Computed values

crystal; space group; system; functional; remark; result
TiN; Fm-3m; interstitial Co; PBEsol on r2SCAN geometries; not checked against measurements; dissolution energy of Co, referenced to bulk Co 5.92 eV
isolated neutral Cu–Nb atom pair; -; lowest-lying state found, measured from the free-atom dissociation limit; scalar-relativistic r2SCAN; not checked against measurements; "two-body interaction energy at 1.3 Å separation 27.33 eV; two-body interaction energy at 1.4 Å separation 16.69 eV; two-body interaction energy at 1.5 Å separation 10.00 eV; two-body interaction energy at 1.6 Å separation 5.759 eV; two-body interaction energy at 1.8 Å separation 1.240 eV; two-body interaction energy at 2 Å separation -0.873 eV"
In-Ga-Zn oxide (amorphous, 1:1:4 metal atomic ratio); -; "O atom (bonded to 1 In, 1 Ga and 1 Zn; 3.09 Å from the defect) at interstitial H (charge -1; as H on metal; nearest metals Zn at 1.7 Å, In at 2.0 Å, Zn at 2.4 Å, Zn at 3.1 Å and Ga at 3.3 Å)"; HSE06 on r2SCAN geometries; "such values missed their lab check; a learned potential made the glass; usually not the lowest form at this charge"; ¹⁷O C_Q 5.27 MHz
Ta₅As₄; No. 87; r2SCAN-relaxed structure; r2SCAN + Boltzmann transport with a constant mean free path; "this method missed its lab check; so anisotropic that a polycrystal's value can lie far from the mean"; "weak-field ordinary Hall coefficient at 295 K with the magnetic field along the a axis 1.70 ×10⁻¹⁰ m³/C; normal Hall coefficient at 295 K in a weak magnetic field parallel to c (negative for n-type conduction) -27.4 ×10⁻¹⁰ m³/C; ordinary Hall effect (OHE) coefficient averaged over orientations at 295 K (weak field, negative for electrons) -7.99 ×10⁻¹⁰ m³/C"
MeSH adsorbed on bare Co(0001); -; coverage 1.19 per nm², reacted: split into CH3S (on Co) and H (on Co), 1 S-H bond opened; RPBE; "the same calculation in r2SCAN+rVV10 missed its lab check; other products may be lower"; reaction energy for chemisorption from the gas, with reaction at the surface (negative = exothermic) -1.35 eV
GaN:Se (P63mc, [Se] = 1.2×10²¹ cm⁻³, 2.78% of N sites); -; neutral dopants on a regular lattice, r2SCAN cell of the dopant-free crystal, SOC off; r2SCAN meta-GGA; not checked against measurements; "doped-to-undoped band velocity ratio at the Fermi surface, corrected for supercell band folding 0.99; Fermi-surface spectral weight of the unfolded band 93 %; Se band character at E_F 0.7 %; projection of the pristine host band onto the atom the dopant replaces, at the Fermi surface 1.8 %"
iridium; No. 225; free-standing 1.16 nm thick (100) film, 6 atomic planes, ordered array of 6.7 O adatoms per nm² on the upper surface, at 300 K, current flow in the [001] direction; RPBE on rescaled r2SCAN geometries; not checked against measurements; "ballistic conductance per unit width at E − E_F = -0.2 eV 19.8 G₀/nm; ballistic conductance per unit width at E − E_F = -0.1 eV 19.4 G₀/nm; ballistic conductance per unit width at E − E_F = +0.1 eV 20.3 G₀/nm; ballistic conductance per unit width at E − E_F = +0.2 eV 20.2 G₀/nm"
reaction SiH₃SiH₂SiH₂* → SiH₂SiH₂* + SiH₃* on Ru/Si-terminated CsCl-type RuSi(110); -; -; r2SCAN+rVV10//rev-vdW-DF2; "the same calculation in rev-vdW-DF2 missed its lab check; an adsorbate has partly split; the saddle has no imaginary mode on a rigid slab; an earlier saddle may be higher; further bonds break past the saddle"; E_TS − E_IS, with the adsorbed reactant as initial state 1.09 eV